compound	space group	functional	result
CuAu2Ag6Sn3	C2/m	PBEsol	mean distance from Au to its 12 nearest neighbours 2.946 Å; mean distance from Cu to its 12 nearest neighbours 2.905 Å
Ta3Ir6Cu2Au	Immm	r²SCAN	mean distance from Au to its 12 nearest neighbours 2.802 Å